First-principles data

## rhombohedral LiAc₄HgGe₂ in R3̄m
DFT (r2SCAN) results
N(E) within ~0.2 eV of EF: 0.859 states/eV per atom

## monoclinic TaNb₅C₂N₄ in C2/m, (010) in-plane biaxial strain of -1.6%
PET-OMAD-S (machine-learned potential) results
average volume per atom: 11 Å3/atom

## InF3 in Pm-3m
DFT (LDA) results
remark: doubtful
harmonic average of the effective mass of holes over crystal directions: 0.851 m₀

## hexagonal InI in P6₃/mmc
PET-OMAD-S (machine-learned potential) results
energy relative to the Cmcm phase: 124.6 meV atom⁻¹

## hexagonal GaBNP in P6̄m2, (0001) in-plane biaxial strain of -2.4%
RPBE+D3 results
average volume per atom: 15 Å3/atom

## monoclinic PtNiGe₂ in P2₁/m
DFT (LDA) results
N(E) within ~0.2 eV of EF: 0.370 states/eV per atom

## InAl6PAs6 in Imm2
PET-MAD-S 1.6 (machine-learned potential) results
remark: without LO-TO splitting
highest phonon wavenumber at q = 0 (without LO–TO splitting): 432 1/cm

## monoclinic Hf₅InN₆ in C2/m
MACE-MPA-0 (machine-learned potential) results
remark: without LO-TO splitting
highest phonon wavenumber at q = 0 (without LO–TO splitting): 404 1/cm